monoclinic HfO₂, Lu_{Hf}–Ti_{Hf}, ground-state configuration in each charge state / HSE06 hybrid DFT (remark: the supercell may bias an open shell's anisotropy; not checked against measurements) / P_min (q = +1, EF at VBM), lowest principal value of the elastic dipole tensor Pij (P > 0 for expansion): -0.9 eV / P2 (principal elastic dipole components ordered P1 ≤ P2 ≤ P3, positive = expansive), q = +1, EF = E_VBM: -0.1 eV / P1 in the +1 charge state for EF = Ev (elastic dipole principal values ordered P1 ≥ P2 ≥ P3, positive for dilatation of the crystal): 3.5 eV
rocksalt TaC, point defect Cu_{Ta} / r2SCAN meta-GGA (remark: not checked against measurements) / P_min, lowest principal value of the elastic dipole tensor Pij (P > 0 for expansion): -1.1 eV / middle principal value of the elastic dipole tensor Pij (positive = expands the crystal): -1.1 eV / largest principal value of the elastic dipole tensor (positive for lattice expansion): -0.2 eV
zinc-blende GaAs [F-43m], Te on As's site next to a vacancy of Ga, in its lowest form at each charge / HSE06 hybrid DFT (remark: the spin is unsure) / P_min (q = 0), lowest principal value of the elastic dipole tensor Pij (P > 0 for expansion): -2.2 eV / second-largest principal component of the elastic dipole tensor for charge state 0 (positive if the defect expands the lattice): -1.9 eV / largest principal value of the elastic dipole tensor in charge state 0 (positive for lattice expansion): 2.0 eV
4H-SiC [P6₃mc, no. 186], B_{Si}–C_{Si}, ground-state configuration in each charge state / DD-r2SCAN (remark: not checked against measurements) / P_min (q = +1, EF at VBM), lowest principal value of the elastic dipole tensor Pij (P > 0 for expansion): -26.3 eV / P2 (principal elastic dipole components ordered P1 ≤ P2 ≤ P3, positive = expansive), q = +1, EF = E_VBM: -20.4 eV / P1 in the +1 charge state for EF = Ev (elastic dipole principal values ordered P1 ≥ P2 ≥ P3, positive for dilatation of the crystal): -8.6 eV